With r2SCAN-D4//PBE0-D3(BJ), we obtain for the gas-phase reaction GeBr4 + HF → GeFBr3 + HBr (remark: not checked against measurements; the barrier from the reactants' complex may be much higher) an enthalpy of activation, ΔH‡, at T = 298 K for a single step, with separated reactants as the zero of enthalpy of 99.7 kJ/mol.